Computed values

Pt in an interstitial position (Pt_i) in B-Ta2O5 [C2/c] was studied in r2SCAN with HSE06 band edges (remark: further charges may be stable), where its unpaired electrons (charge +5) equals 1, its unpaired electrons (charge +4) equals 0.00, its unpaired electrons (charge +2) equals 0.00 and its unpaired electrons (charge 0) equals 0.00.
Within DFT (r2SCAN), Ga as a dilute alloying solute in Ti5Al2C3 MAX phase (remark: it replaces Al; with a chemical potential of -0.78 eV for the replaced atom) is found to have a heat of solution from its element of -0.98 eV.
Within DFT (r2SCAN), a monoclinic NaNd2OsO6(11-3) slab [P21/c] (terminated by O over 2 O) (remark: 4f moments left out) is found to have a moment within spheres of topmost atoms (Os) of 1.18 μB.
Diffusion of interstitial Br in bulk 2H-WS2 (q = +1) was studied in DFT (r2SCAN), where its migration barrier (within the (0 0 1) plane) equals 0.29 eV.
orthorhombic Pd5Al3 [Pbam] was studied in DFT (r2SCAN), where its formation energy equals -0.85 eV/atom.
A substitutional F impurity at the Se site (F_Se) in tetragonal BaSe3 [P-421m] (atomic position 4e: 0.19, 0.69, 0.48) was studied in DD-RSH-CAM, where its transition level above valence band (+1/0) equals 0.69 eV, its transition level below conduction band (+1/0) equals 1.46 eV, its transition level above valence band (0/-1) equals 0.88 eV and its transition level below conduction band (0/-1) equals 1.27 eV.
Within DFT (r2SCAN), a cubic Mo3Pd2N(100) slab [P4132] (terminated by Mo over Pd) is found to have a work function of 4.32 eV.
H in an interstitial position (H_i) in orthorhombic SrCaSn [Pnma] was studied in r2SCAN with HSE06 band edges (remark: further charges may be stable), where its transition level above valence band (+1/-1) equals 0.08 eV and its transition level below conduction band (+1/-1) equals 0.59 eV.
A F self-interstitial (F_i) in hexagonal YF3 [P63/m] was studied in r2SCAN with HSE06 band edges, where its transition level above valence band (+1/0) equals 1.34 eV, its transition level below conduction band (+1/0) equals 9.09 eV, its transition level above valence band (0/-1) equals 4.22 eV and its transition level below conduction band (0/-1) equals 6.21 eV.
A substitutional F impurity at the O site (F_O) in NiAs-type BaO [P63/mmc] was studied in hybrid DFT (HSE06) (remark: further charges may be stable), where its transition level above valence band (+1/0) equals 3.79 eV and its transition level below conduction band (+1/0) equals 0.02 eV.
a trigonal AlSiCN(11-20) slab [P3m1] (terminated by AlSiCN over AlSiCN, from the bulk band edges) was studied in DFT (r2SCAN), where its ionization energy equals 5.78 eV.
The (100) surface of CuAu-ordered GaAlAs2 [P-4m2] (ending in AlAs over GaAs, from the bulk band edges) was studied in hybrid DFT (HSE06), where its ionization energy equals 5.50 eV.